Simulation summary

At the r2SCAN meta-GGA level, a freestanding 1.36-nm-thick (110)-oriented thin film of cubic Ir (Fm-3m) (10-layer slab) shows a density of states at the Fermi level of 1.17 states/(eV atom). According to r2SCAN meta-GGA, K-for-Ti substitution in amorphous Ti42C17N41 (site-averaged) (remark: not checked against measurements; a learned potential made the glass; some hops differ from the host atom's; only 2 sites gave a value; sites were chosen for an easy hop of the host's atom) has a binding energy of the solute–V_Ti pair at neighbouring sites (positive = bound) of 1.46 eV.